Calculated properties

Ta2HfC3 (space group I4/mmm), neutral antisite Ta on the Hf sublattice (Ta_Hf), 30 atoms per supercell, pure elements as reference; DFT (PBEsol); formation enthalpy: 0.67 eV
WTaSSe3 (space group P3m1), neutral S vacancy (V_S), 24 atoms per supercell, pure elements as reference; r2SCAN+D3(BJ); formation enthalpy: 4.13 eV